Calculated properties

Cr solute at the Σ5(210)[001] STGB in fcc Rh, 1 solute atom per 0.81 nm² / r²SCAN (remark: only its sign was checked against measurements; the host has moments that may be an artifact) / Rice-Wang change in the work of separation per solute atom (negative if embrittling) (solute at its most stable site on either fracture surface): -0.11 eV / change in the work of separation per area (solute at its most stable site on either fracture surface): -0.02 J/m²
bare tetragonal SrTiO3(001), SrO-ended, ordered monolayer of the carboxylic acid C11H5F17O2 (R-COOH → RCOO* + H*, R = 1H,1H,2H,2H-perfluorodecyl, H* on a surface anion), surface density 3.3 molecules per nm², 1 in each cell / r²SCAN+rVV10 on rev-vdW-DF2 geometries (remark: this kind of calculation missed its lab check; such changes were mostly too negative) / change in work function on coating (the step in the vacuum level, with no band bending): 3.43 eV
F at a subsurface interstitial site of Al-terminated RuAl(100), F adlayer at 9.8 at./nm² (7 at./cell), most weakly held atom buried at its energetically preferred site no more than 2.15 Å down, rest of the layer still on the surface / rev-vdW-DF2 / height of F above the clean surface's top atoms: 0.02 Å / distance from F to the nearest Al: 1.70 Å / distance from F to the nearest other F of the layer: 2.45 Å / Bader charge of F: -0.84 e
magnesium zinc selenide MgZn$_3$Se$_4$ (P$\bar{4}$3m), palladium at the magnesium position (PdMg), chemically ordered alloy / DD-RSH-CAM / emission width at 300 K (hole capture at charge -1): 0.32 eV
homogeneous gas-phase protolytic reaction between MoBr$_4$ and CH$_3$OH producing Mo(CH$_3$O)Br$_3$ and HBr / PW6B95-D3(BJ)//ωB97X-D3(BJ) (remark: the same calculation in ωB97M-V missed its lab check on activation energies; the saddle lies below the separated products) / activation enthalpy at 298 K (from separated reactants, triplet path): 14.6 kJ/mol
Ge-Si bond breaking by F⁻(aq) in SiGe modeled as a Ge(SiH$_3$)(OH)F-SiH$_3$ cluster, explicit solvation by 3 further H2O, 1 mol dm⁻³ etchant, by an associative mechanism / r²SCAN-D4/SMD//B3LYP-D4 (remark: this method missed its lab check) / Gibbs energy of the reactant complex relative to the separated reactants (25 °C): 17.6 kJ/mol / Gibbs energy of the first intermediate relative to the separated reactants (adduct, 25 °C): 8.9 kJ/mol / Gibbs energy of the second transition state relative to the separated reactants (Ge-O forms and Ge-Si breaks, 25 °C): 127.0 kJ/mol / Gibbs energy of the second intermediate relative to the separated reactants (with the bond broken and a new group on the center, 25 °C): 116.6 kJ/mol / Gibbs energy of the third transition state relative to the separated reactants (H transfer, 25 °C): 110.9 kJ/mol / Gibbs energy of the product complex relative to the separated reactants (25 °C): -22.8 kJ/mol
AlN in the NaCl (B1) structure containing 4.17% iron on the metal sites, unstressed, disorder represented by a single Al$_{46}$Fe$_2$N$_{48}$ quasirandom cell / LDA (remark: the same calculation in r2SCAN+rVV10 missed its lab check) / energy relative to the wurtzite phase: 157.0 meV per formula unit
NH-terminated TiN(111) with NH at every N site of the next layer, reaction N-H* + WF6 → N-WF5* + HF (first ligand exchange), surface cell area 0.93 nm² / transition-state theory on r²SCAN+rVV10 (remark: this method missed its lab check on barriers; a higher saddle may lie on the way; a lower path may exist; the products lie above the transition state) / log10 of the rate of crossing the barrier in s⁻¹ (from the gas at 1 Torr, per free site, 400 °C): -2.4 / log10 of the rate constant of crossing the barrier in s⁻¹ (from the adsorbed state, 100 °C): -11.0 / log10 of the rate constant of crossing the barrier in s⁻¹ (from the adsorbed state, 200 °C): -6.4 / log10 of the rate constant of crossing the barrier in s⁻¹ (from the adsorbed state, 300 °C): -3.4 / log10 of the rate constant of crossing the barrier in s⁻¹ (from the adsorbed state, 400 °C): -1.3
near-interface O vacancy complexed with 2 F atoms at o-Hf$_{0.5}$Zr$_{0.5}$O$_2$(100)/a-SiO$_2$, z = 1.9 Å into amorphous SiO$_2$, with z = 0 at interface 1 / r²SCAN (remark: one site in one model; the defect moves or rebonds away from this site; a nearby site is lower; a lower state of another sort isn't counted; not checked against measurements) / binding energy (positive if bound) relative to 2 free F atoms (Fermi level at the VBM of orthorhombic Hf0.5Zr0.5O2): 6.73 eV
gallium nitride GaN, iron–lithium defect pair (FeGa–LiGa), charge -1, spin 3, about Cs symmetry, nucleus: Fe with 4 N at 1.88 to 2.00 Å, part of the defect and with the most spin / PBEsol on HSE06 geometries (remark: a state with opposed spins is lower; not HSE06's ground state; not a gapped ground state in this method) / net spin on the atom (in its Voronoi cell): 3.805 electrons
(101) surface of α-cristobalite SiO$_2$ with 4.9 Q³ silanols/nm², band of the bend of CH bonded to two C and Ru (mixed with the C-C stretch of CH bonded to two C and Ru; the 3rd highest in wavenumber of 6 such; 2 modes per cell) at the reacting site after the step O-H* + RuCpEt(CO)2 → O-Ru(C5H5)(CO)2* + C2H6, 1.6 nm² supercell / r²SCAN+rVV10 (remark: the product may have lower forms) / share of the named motion in the band: 71 %
Si$_{0.5}$Ge$_{0.5}$(100) with every Si–Ge dimer saturated by OH (on Si) and H (on Ge), adjacent dimers in a row oppositely oriented, C atom (in C4F6; bonded to 2 C and F) of reacted hexafluorobutadiene (inserted into a surface Ge-Si bond), at a coverage of 0.82/nm² / r²SCAN ΔSCF on r²SCAN+rVV10 geometries (remark: not checked against measurements; one random arrangement of the alloy; other products may be lower) / initial-state part of the C 1s shift (relative to C bonded to 2 C and F in gaseous C4F6): -0.33 eV
(CH₃)₂NNH₂* → CH₃N(CH₂)NH₂* + H* on Ru(0001) precovered with 2.0 CH₂CHCHCH₂/nm², 1.02 nm² of surface per periodic cell / harmonic transition-state theory on r²SCAN+rVV10//rev-vdW-DF2 (remark: the same calculation in rev-vdW-DF2 missed its lab check on clean surfaces' barriers; may be too fast, as any rise to the separated fragments isn't counted) / log10 of the forward rate constant in s⁻¹ (200 °C): 8.3 / log10 of the forward rate constant in s⁻¹ (300 °C): 9.0 / log10 of the forward rate constant in s⁻¹ (400 °C): 9.6
Fe at the bcc Mo Σ19 (116)[1$\bar{1}$0] symmetric tilt boundary, on the most open Mo site of the GB, 1 solute/0.61 nm² / r²SCAN (remark: this method missed its lab check) / segregation energy from a substitutional site in bulk Mo (negative if bound): 0.02 eV
monoclinic HfO2 (P21/c), interstitial W, net spin 1 μB at charge +1 and 0 μB at charge 0 / HISS (remark: the spin is unsure; the host also self-traps holes; such values missed their lab check) / emission width at 0 K (hole capture at charge 0): 0.48 eV
anatase TiO$_2$ co-doped with 1 In and 1 P on Ti sites per 16 formula units, lowest-energy arrangement found, stress-free, space group Pm, axes of the ideal anatase cell with a ≤ b, single domain at 0 K, clamped strain / GGA-PBEsol (remark: the same calculation in r2SCAN+rVV10 missed its lab check; the cell is polar, so this may be a frozen ferroelectric's response) / mean static permittivity: 58.3 / static permittivity along a: 91.6 / static permittivity along b: 58.8 / static permittivity along c: 24.4